Simulation summary

Compound	Space group	Theory	Cell volume per atom [Å^3/atom]
SrCaPt2Ga	Imm2	r2SCAN	22.4